Calculations on In2TeSe (R3m) with PET-OMAD-S+D3(BJ) (machine-learned potential) yield a formation energy of -0.3 eV/atom.
With PBE, we obtain for In4NAs3 (R3m) a density of 5.565 g/cm³, a mean distance to the nearest neighbour of 2.491 Å, a lattice constant a of 4.180 Å, a lattice constant c of 41.29 Å and a mean distance from the In site to its first shell of neighbours of 2.560 Å.